First-principles data

crystal; space group; system; method; result
Ag3Cu2Rh4; Immm, #71; -; SOGGA; "optical reflectivity at a wavelength of 589 nm 68.09 %; refractive index at 589 nm 2.624; imaginary part of the refractive index at 589 nm 4.445; refractive index at 193 nm 0.962; imaginary part of the refractive index at 193 nm 1.570"
MgRb2Cl2Br2; I4/mmm, #139; (100) surface, 12.5 Å film; PBEsol; electron affinity (EA) 2.0 eV